Simulation summary

Crystal  Symmetry  System  Functional  Energy to exchange two nearby atoms [eV]
Sr4AlTaO8  Cmmm  Al–Ta exchange defect, charge: 0  r²SCAN  0.60
D019 Mn3Sn  -  Mn–Sn exchange defect, charge: 0  r²SCAN  0.94
L12 Ni3Pt  -  Ni–Pt exchange defect, charge: 0  r²SCAN  0.29
BiIn2S4  P4/nnc  Bi and In on each other's sites, charge: 0  r2SCAN+rVV10  0.93